formula; case; method; remark; core-level Zn 2p binding-energy shift (relative to its element's mean in the defect-free film) [eV]
a-InGaZnO₄ cooled at a rate of 270 × 10¹² K/s; "Zn atom (neighbours O at 1.89, 1.94 and 2.07 Å; H at 1.71 Å; nearest metal Ga at 2.66 Å; 1.71 Å from the defect) at interstitial H (charge -1; as H on metal; nearest metals Zn at 1.7 Å, In at 1.8 Å, Zn at 2.9 Å, Ga at 3.2 Å and In at 3.4 Å)"; LAK ΔSCF on r2SCAN geometries; "not checked against measurements; a learned potential made the glass; usually not the lowest form at this charge; includes a lasting rearrangement of the glass; without the cell's charged background, about 0.2 eV higher per unit of positive charge"; 0.57